Computed values

[RPBE] Ga at the Σ13 (320)[001] symmetric tilt grain boundary in fcc Cu, one solute atom per 0.69 nm² (remark: the same calculation in r2SCAN missed its lab check): impurity segregation energy from substitutional solution in bulk copper, energetically most favourable site (negative if bound) = -0.16 eV